Calculated properties

At the r2SCAN level, La2Ni16In (R3m) shows a mean Bader basin volume (La) of 18.9 Å³, a mean Bader basin volume (Ni) of 12.3 Å³ and a mean Bader basin volume (In) of 14.5 Å³. According to r2SCAN, CoMn4V5 (P4/mmm, no. 123) has a mean Bader basin volume (V) of 11.1 Å³, a mean Bader basin volume (Mn) of 14.7 Å³ and a mean Bader basin volume (Co) of 14.5 Å³. At the r2SCAN+rVV10 level, InAuI4 (I-4, no. 82) shows a mean Bader basin volume (Au) of 29.1 Å³, a mean Bader basin volume (In) of 21.7 Å³ and a mean Bader basin volume (I) of 45.6 Å³. According to r2SCAN+rVV10, CsRbKI3 (P21/m) has a mean Bader basin volume (Cs) of 41.5 Å³, a mean Bader basin volume (Rb) of 30.4 Å³, a mean Bader basin volume (K) of 23.3 Å³ and a mean Bader basin volume (I) of 61.9 Å³. At the r2SCAN level, SnVHf10Sb4 (I422, no. 97) shows a mean Bader basin volume (Hf) of 17.8 Å³, a mean Bader basin volume (V) of 17.7 Å³, a mean Bader basin volume (Sn) of 27.3 Å³ and a mean Bader basin volume (Sb) of 29.2 Å³. According to r2SCAN, CeZnAsN (R-3m) has a mean Bader basin volume (Ce) of 18.1 Å³, a mean Bader basin volume (Zn) of 14.1 Å³, a mean Bader basin volume (As) of 25.7 Å³ and a mean Bader basin volume (N) of 14.9 Å³. At the r2SCAN level, V4MnGa (P4/mmm) shows a mean Bader basin volume (V) of 12.8 Å³, a mean Bader basin volume (Mn) of 15.5 Å³ and a mean Bader basin volume (Ga) of 16.5 Å³. At the r2SCAN level, Re2CaBa2N6 (C2/m, no. 12) shows a mean Bader basin volume (Ba) of 25.6 Å³, a mean Bader basin volume (Ca) of 12.3 Å³, a mean Bader basin volume (Re) of 15.6 Å³ and a mean Bader basin volume (N) of 18.2 Å³. According to r2SCAN, PaCuNaSe4 (P21/m, no. 11) has a mean Bader basin volume (Na) of 10.8 Å³, a mean Bader basin volume (Cu) of 13.8 Å³, a mean Bader basin volume (Pa) of 19.6 Å³ and a mean Bader basin volume (Se) of 31.1 Å³. According to r2SCAN+rVV10, C13H13Br3O3 (P-1, no. 2) has a mean Bader basin volume (C) of 7.9 Å³, a mean Bader basin volume (H) of 6.5 Å³, a mean Bader basin volume (O) of 15.0 Å³ and a mean Bader basin volume (Br) of 36.0 Å³. According to r2SCAN, AgSiP (R3m, no. 160) has a mean Bader basin volume (Ag) of 25.2 Å³, a mean Bader basin volume (Si) of 12.2 Å³ and a mean Bader basin volume (P) of 24.6 Å³. According to r2SCAN, AuCa4N2 (Cmcm, no. 63) has a mean Bader basin volume (Ca) of 14.4 Å³, a mean Bader basin volume (Au) of 39.7 Å³ and a mean Bader basin volume (N) of 22.2 Å³. According to r2SCAN, W3TiP4 (Pm, no. 6) has a mean Bader basin volume (Ti) of 9.2 Å³, a mean Bader basin volume (W) of 14.1 Å³ and a mean Bader basin volume (P) of 16.6 Å³. According to r2SCAN, Sc3Mg4Ag (P4/mmm) has a mean Bader basin volume (Sc) of 18.5 Å³, a mean Bader basin volume (Mg) of 20.7 Å³ and a mean Bader basin volume (Ag) of 37.0 Å³. At the r2SCAN level, Fe12LaB6 (R-3m, no. 166) shows a mean Bader basin volume (La) of 19.5 Å³, a mean Bader basin volume (Fe) of 10.7 Å³ and a mean Bader basin volume (B) of 9.3 Å³. According to r2SCAN, OsTlNaF6 (P312, no. 149) has a mean Bader basin volume (Na) of 8.4 Å³, a mean Bader basin volume (Tl) of 32.4 Å³, a mean Bader basin volume (Os) of 12.3 Å³ and a mean Bader basin volume (F) of 16.8 Å³. At the r2SCAN level, L12 CuPd3 shows a mean Bader basin volume (Pd) of 15.1 Å³ and a mean Bader basin volume (Cu) of 11.1 Å³. At the r2SCAN level, V3Nb3Sb2 (R32, no. 155) shows a mean Bader basin volume (Nb) of 16.7 Å³, a mean Bader basin volume (V) of 12.5 Å³ and a mean Bader basin volume (Sb) of 23.0 Å³. At the r2SCAN+U level, Ba3CaMo2O9 (C2) shows a mean Bader basin volume (Ba) of 22.5 Å³, a mean Bader basin volume (Ca) of 10.7 Å³, a mean Bader basin volume (Mo) of 9.4 Å³ and a mean Bader basin volume (O) of 13.4 Å³. According to r2SCAN, Zn6Ni3Sr (R3m, no. 160) has a mean Bader basin volume (Sr) of 16.8 Å³, a mean Bader basin volume (Ni) of 15.0 Å³ and a mean Bader basin volume (Zn) of 15.2 Å³. According to r2SCAN+U, CuP2O6 (C2/c, no. 15) has a mean Bader basin volume (Cu) of 8.9 Å³, a mean Bader basin volume (P) of 2.8 Å³ and a mean Bader basin volume (O) of 14.5 Å³. According to r2SCAN+rVV10, C14H13AuClN3 (P-1, no. 2) has a mean Bader basin volume (N) of 12.5 Å³, a mean Bader basin volume (H) of 6.3 Å³, a mean Bader basin volume (Au) of 30.3 Å³, a mean Bader basin volume (C) of 10.2 Å³ and a mean Bader basin volume (Cl) of 31.7 Å³. According to r2SCAN+U, TiCeNaO4 (P4/nmm, no. 129) has a mean Bader basin volume (Na) of 9.1 Å³, a mean Bader basin volume (Ce) of 16.9 Å³, a mean Bader basin volume (Ti) of 7.1 Å³ and a mean Bader basin volume (O) of 14.7 Å³. According to r2SCAN, PdIr2Hf (P4/mmm, no. 123) has a mean Bader basin volume (Hf) of 11.2 Å³, a mean Bader basin volume (Ir) of 17.7 Å³ and a mean Bader basin volume (Pd) of 15.0 Å³. According to r2SCAN, FeScPH (P4/nmm, no. 129) has a mean Bader basin volume (Sc) of 10.2 Å³, a mean Bader basin volume (Fe) of 11.1 Å³, a mean Bader basin volume (P) of 19.7 Å³ and a mean Bader basin volume (H) of 7.3 Å³. According to r2SCAN+U, GaCu2HoSr2O7 (Ima2, no. 46) has a mean Bader basin volume (Sr) of 16.3 Å³, a mean Bader basin volume (Ho) of 12.4 Å³, a mean Bader basin volume (Cu) of 9.6 Å³, a mean Bader basin volume (Ga) of 9.6 Å³ and a mean Bader basin volume (O) of 13.4 Å³. According to r2SCAN, AgAl5 (Pmmm) has a mean Bader basin volume (Ag) of 20.7 Å³ and a mean Bader basin volume (Al) of 15.3 Å³. At the r2SCAN+U level, MoCuSbO6 (P42nm, no. 102) shows a mean Bader basin volume (Cu) of 8.8 Å³, a mean Bader basin volume (Mo) of 9.4 Å³, a mean Bader basin volume (Sb) of 9.0 Å³ and a mean Bader basin volume (O) of 12.0 Å³. At the r2SCAN level, shandite-type Pb2Pd3S2 shows a mean Bader basin volume (Pd) of 18.0 Å³, a mean Bader basin volume (Pb) of 23.6 Å³ and a mean Bader basin volume (S) of 22.2 Å³. At the r2SCAN level, AlZr5 (Cm, no. 8) shows a mean Bader basin volume (Zr) of 21.8 Å³ and a mean Bader basin volume (Al) of 23.9 Å³. According to r2SCAN, CuHf3C (Cmcm, no. 63) has a mean Bader basin volume (Hf) of 15.4 Å³, a mean Bader basin volume (Cu) of 21.6 Å³ and a mean Bader basin volume (C) of 14.2 Å³. At the r2SCAN+rVV10 level, C16H17NO3S (P-1, no. 2) shows a mean Bader basin volume (C) of 9.6 Å³, a mean Bader basin volume (H) of 6.2 Å³, a mean Bader basin volume (O) of 15.5 Å³, a mean Bader basin volume (N) of 12.8 Å³ and a mean Bader basin volume (S) of 26.8 Å³.